Computed values

[r2SCAN] tetragonal GdRuPO (space group P4/nmm): density = 7.95 g/cc, energy above the convex hull of competing phases = -78 meV atom⁻¹, energy of cohesion = 6.33 eV/atom, DOS at the Fermi level = 0.30 per eV per atom
[r2SCAN] Ba2IBrF2 (space group P4mm): density = 5.17 g/cc, energy above the convex hull of competing phases = 7 meV atom⁻¹, energy of cohesion = 4.72 eV/atom
[PBE] cubic ETO (EuTiO3) (space group Pm-3m): density = 6.80 g/cc, energy above the convex hull of competing phases = 23 meV atom⁻¹, energy of cohesion = 6.45 eV/atom, DOS at the Fermi level = 0.54 per eV per atom; vs measured: density = 6.952 g/cm³ (perovskite type, X-ray cell volume)
[r2SCAN] cubic SrTl (space group Pm-3m): density = 7.22 g/cc, energy above the convex hull of competing phases = -59 meV atom⁻¹, energy of cohesion = 2.46 eV/atom, DOS at the Fermi level = 0.52 per eV per atom